BiAgPt₄ (space group F4̄3m)
functional: r2SCAN meta-GGA
interband ε2 (0.5 eV): 72
interband ε2 (0.75 eV): 39
interband ε2 (1 eV): 40
interband ε2 (1.25 eV): 47
interband ε2 (1.5 eV): 31
interband ε2 (2 eV): 26

C₄H₂CoN₂O₅S (space group P2₁)
functional: r2SCAN+rVV10
elastic constant (C44): 14.1 GPa
elastic constant (C55): 18.7 GPa
elastic constant (C66): 13.1 GPa
elastic constant (C15): -3.1 GPa
elastic constant (C25): -4.1 GPa
elastic constant (C35): -16.0 GPa